| compound | space group | system | functional | electronic density of states near the Fermi level (within about 0.2 eV) [states/eV per atom] |
|---|---|---|---|---|
| Sr2CuGe2 | C2/m | (010) surface, 8.7 Å film | DFT (LDA) | 0.587 |